Computed values

Q: What does B2GP-PLYP-D3(BJ)//ωB97X-D3(BJ) give for gaseous IrH2F2 (name: difluorodihydridoiridium) (remark: not checked against measurements)?
A: The vertical ionization potential is 10.22 eV, the first adiabatic ionization energy (cation relaxes to a rearranged structure) is 9.57 eV, the EA_v is 1.90 eV, the adiabatic electron affinity is 2.36 eV and the first VDE of the corresponding monoanion is 2.74 eV.

Q: What does r²SCAN-D4//ωB97X-D3(BJ) give for gaseous [LiF]2 (name: lithium fluoride dimer) (remark: not checked against measurements)?
A: The vertical ionization potential is 11.34 eV and the adiabatic ionization energy is 9.92 eV.

Task: estimate the B2GP-PLYP-D3(BJ)//ωB97X-D3(BJ) result for gaseous InMe3(thf) (name: trimethyl(tetrahydrofuran)indium) (remark: not checked against measurements).
Answer: vertical ionization potential 8.32 eV and adiabatic ionization energy 7.16 eV

Task: estimate the PBE0-D3(BJ)//ωB97X-D3(BJ) result for gaseous NbF (name: niobium monofluoride) (remark: not checked against measurements).
Answer: vertical ionization potential 7.46 eV, adiabatic ionization energy 7.38 eV and EA_v 0.72 eV

Q: What does B2GP-PLYP-D3(BJ)//ωB97X-D3(BJ) give for gaseous SbI (name: antimony monoiodide) (remark: not checked against measurements)?
A: The vertical ionization potential is 7.91 eV, the adiabatic ionization energy is 7.93 eV and the adiabatic electron affinity is 1.60 eV.

Task: estimate the B2GP-PLYP-D3(BJ)//ωB97X-D3(BJ) result for gaseous SiCl3(NH2) (name: aminotrichlorosilane) (remark: not checked against measurements).
Answer: vertical ionization potential 10.71 eV, adiabatic ionization energy 10.00 eV, adiabatic electron affinity 0.31 eV and first VDE of the corresponding monoanion 2.59 eV

Q: What does r²SCAN-D4//ωB97X-D3(BJ) give for gaseous YCl3(CO) (name: carbonyltrichloroyttrium) (remark: not checked against measurements)?
A: The vertical ionization potential is 10.43 eV, the adiabatic ionization energy is 10.15 eV, the EA_v is 1.12 eV, the adiabatic electron affinity is 2.06 eV and the first VDE of the corresponding monoanion is 2.74 eV.

Task: estimate the PBE0-D3(BJ)//ωB97X-D3(BJ) result for gaseous InHBr2 (name: dibromohydridoindium) (remark: not checked against measurements).
Answer: vertical ionization potential 10.18 eV, adiabatic ionization energy 9.70 eV, EA_v 0.55 eV, adiabatic electron affinity 1.79 eV and first VDE of the corresponding monoanion 2.72 eV

Q: What does r²SCAN-D4//ωB97X-D3(BJ) give for gaseous WF4(NH2) (name: amidotetrafluorotungsten) (remark: not checked against measurements)?
A: The vertical ionization potential is 8.57 eV, the adiabatic ionization energy is 8.19 eV, the EA_v is 0.72 eV, the adiabatic electron affinity is 1.18 eV and the first VDE of the corresponding monoanion is 1.85 eV.

Q: What does CCSD(T)//ωB97X-D3(BJ) give for gaseous Rh(allyl)2 (name: bis(allyl)rhodium) (remark: not checked against measurements)?
A: The vertical ionization potential is 7.27 eV, the adiabatic ionization energy is 6.27 eV, the EA_v is 1.31 eV, the adiabatic electron affinity is 1.62 eV and the first VDE of the corresponding monoanion is 1.77 eV.

Task: estimate the PBE0-D3(BJ)//ωB97X-D3(BJ) result for gaseous SiF2Cl2 (name: dichlorodifluorosilane).
Answer: vertical ionization potential 12.23 eV and adiabatic ionization energy 11.75 eV

Task: estimate the r²SCAN-D4//ωB97X-D3(BJ) result for gaseous CuBr (name: copper monobromide) (remark: includes a large, rough spin-orbit shift).
Answer: vertical ionization potential 9.36 eV